First-principles data

We ran r2SCAN+U on CuCo2F9 (C2) and found that its formation energy per atom is -1.92 eV per atom. We ran r2SCAN on TiMnGa5 (P4/mmm) and found that its formation energy per atom is -0.24 eV per atom. When Rb2MgHgI6 (P1) is calculated with r2SCAN+rVV10, the formation energy per atom is -1.11 eV per atom. When CuZrSnS4 (Imma) is calculated with r2SCAN, the formation energy per atom is -0.98 eV per atom. We ran r2SCAN+rVV10 on Fr2TlBr4 (I4/mmm) and found that its formation energy per atom is -1.45 eV per atom. We ran r2SCAN+rVV10 on LaAuS2 (Pc) and found that its formation energy per atom is -1.52 eV per atom. When Y6MgSn2S14 (P3) is calculated with r2SCAN, the formation energy per atom is -1.81 eV per atom. When Ac3O4Br (Cmcm) is calculated with r2SCAN, the formation energy per atom is -3.48 eV per atom. When Pd3AgBi (P2_1/m) is calculated with r2SCAN, the formation energy per atom is -0.18 eV per atom. We ran r2SCAN+U on Ba2NpO5 (C2/c) and found that its formation energy per atom is -3.23 eV per atom. We ran r2SCAN on Y3Ga4Ge2 (P-62m) and found that its formation energy per atom is -0.65 eV per atom. We ran r2SCAN+rVV10 on Sr3Th2HfP6 (C2/m) and found that its formation energy per atom is -1.52 eV per atom. When HfZrNi2Cu2In2 (P-4m2) is calculated with r2SCAN, the formation energy per atom is -0.36 eV per atom. We ran r2SCAN on La2CoNi3Ge4 (P-4m2) and found that its formation energy per atom is -0.67 eV per atom. When Sc4Ni2C5 (Pmm2) is calculated with r2SCAN, the formation energy per atom is -0.54 eV per atom. We ran r2SCAN on CrCoRh2 (I4/mmm) and found that its formation energy per atom is -0.07 eV per atom. When Mg3Zn9Ga2 (Immm) is calculated with r2SCAN, the formation energy per atom is -0.04 eV per atom. We ran r2SCAN on Pm(SeO3)Cl (Pnma) and found that its formation energy per atom is -2.19 eV per atom. We ran r2SCAN+U on CuSbTeO6 (P-31c) and found that its formation energy per atom is -1.16 eV per atom. When Ti5Co4In (P4/mmm) is calculated with r2SCAN, the formation energy per atom is -0.35 eV per atom. We ran r2SCAN on Ca2RhPtP2 (Pmc21) and found that its formation energy per atom is -1.19 eV per atom. When BaLaPt2 (R-3m) is calculated with r2SCAN, the formation energy per atom is -1.02 eV per atom. We ran r2SCAN on ScHf2Zn6 (P6/mmm) and found that its formation energy per atom is -0.32 eV per atom. We ran r2SCAN+rVV10 on La2BiSe (R-3m) and found that its formation energy per atom is -1.77 eV per atom.